First-principles data

CoPtCu2 in P4mm; PBEsol+SOC; net moment: 0.47 μB/atom
rock-salt CeSb, (001) face, 9.4 Å thin film; DFT-HSE06; net moment: 0.50 μB/atom
AgAl₂FeRh₄ in P4/mmm; DFT-r2SCAN; net moment: 0.60 μB/atom
Cl₃Pu in P6₃/m; DFT-r2SCAN; net moment: 1.25 μB/atom
Co₂Ni₈Zn in C2/m, (100) face, 6.1 Å thin film; DFT-r2SCAN; net moment: 0.86 μB/atom
Fe₄Pd₃Pt₂ in C2/m, (001) face, 15.3 Å thin film; DFT-PBEsol; net moment: 1.53 μB/atom
Co₃Ir₂Rh in P3m1, (11-20) face, 7.9 Å thin film; DFT-HSE06; net moment: 1.20 μB/atom
TmFe2Si2 in I4/mmm; DFT-PBEsol; net moment: 0.50 μB/atom
Cl₆Tl₂V in Fm-3m; DFT-HSE06; net moment: 0.11 μB/atom
MnNi₃Pd in C2; DFT-PBEsol; net moment: 1.13 μB/atom
Fe5Pt4Pd in P4/mmm, (110) surface, 7.6 Å film; DFT-HSE06 (remark: doubtful: the cells may be in different spin or electronic states, so their differences needn't come from the stated change); net moment: 1.88 μB/atom
GaGeMn₄ in Cmcm; DFT (LDA); net moment: 2.11 μB/atom